Computed values

At the r2SCAN+rVV10 level, La<sub>4</sub>Sb<sub>3</sub>Te in I4/mmm shows a reflectance at 450 nm of 36 %, a reflectance at 550 nm of 36 %, a reflectance at 633 nm of 35 % and a reflectance at 650 nm of 35 %.
According to r2SCAN, Cu<sub>2</sub>AuSn in Ama2 has a reflectance at 450 nm of 61 %, a reflectance at 550 nm of 66 %, a reflectance at 633 nm of 67 % and a reflectance at 650 nm of 67 %.
At the r2SCAN level, YCuAg in P2<sub>1</sub>/c shows a reflectance at 450 nm of 48 %, a reflectance at 550 nm of 59 %, a reflectance at 633 nm of 65 % and a reflectance at 650 nm of 66 %.
At the r2SCAN level, ZrFe6Sn6 in P6/mmm shows a reflectance at 450 nm of 48 %, a reflectance at 550 nm of 55 %, a reflectance at 633 nm of 54 % and a reflectance at 650 nm of 54 %.
According to r2SCAN, Sc<sub>7</sub>C<sub>5</sub> in C2/m has a reflectance at 450 nm of 40 %, a reflectance at 550 nm of 40 %, a reflectance at 633 nm of 40 % and a reflectance at 650 nm of 40 %.
According to r2SCAN, Co5Ni3 in Cmmm has a reflectance at 450 nm of 64 %, a reflectance at 550 nm of 60 %, a reflectance at 633 nm of 64 % and a reflectance at 650 nm of 65 %.
According to r2SCAN, Zr<sub>3</sub>AgZn<sub>2</sub> in P4/mmm has a reflectance at 450 nm of 50 %, a reflectance at 550 nm of 55 %, a reflectance at 633 nm of 59 % and a reflectance at 650 nm of 59 %.
According to r2SCAN, HfRhCu4 in F-43m has a reflectance at 450 nm of 60 %, a reflectance at 550 nm of 54 %, a reflectance at 633 nm of 52 % and a reflectance at 650 nm of 51 %.
According to r2SCAN, NbAgZn6 in P4/mmm has a reflectance at 450 nm of 52 %, a reflectance at 550 nm of 52 %, a reflectance at 633 nm of 50 % and a reflectance at 650 nm of 50 %.
According to r2SCAN+rVV10, Pa<sub>2</sub>PI<sub>2</sub> in P-3m1 has a reflectance at 450 nm of 31 %, a reflectance at 550 nm of 23 %, a reflectance at 633 nm of 28 % and a reflectance at 650 nm of 28 %.
At the r2SCAN level, Ni<sub>5</sub>Si<sub>3</sub> in Cmmm shows a reflectance at 450 nm of 44 %, a reflectance at 550 nm of 49 %, a reflectance at 633 nm of 51 % and a reflectance at 650 nm of 51 %.
According to r2SCAN, La<sub>2</sub>Pt<sub>4</sub>As<sub>3</sub>P in P-4m2 has a reflectance at 450 nm of 45 %, a reflectance at 550 nm of 44 %, a reflectance at 633 nm of 45 % and a reflectance at 650 nm of 46 %.